Simulation summary

YScIn₂N₄ (R3m) (+3% equibiaxial strain in (0001)) was studied in r2SCAN meta-GGA, where its calculated minimum direct band gap equals 1.420 eV.

GaB₄As₃PSb (P1) (under biaxial strain of +2% in the (100) plane, other dimensions fixed) was studied in HSE06 hybrid DFT, where its calculated minimum direct band gap equals 2.466 eV.

C₂H₄N₂O₂ (P2₁/c) (under 3 GPa) was studied in HSE06+D3, where its calculated minimum direct band gap equals 4.793 eV and its harmonic mean of the directional hole effective masses equals 2.303 m0.

Within HSE12, CsLiTlBi (R3m) is found to have a calculated minimum direct band gap of 1.168 eV and a harmonic mean of the directional hole effective masses of 0.347 m0.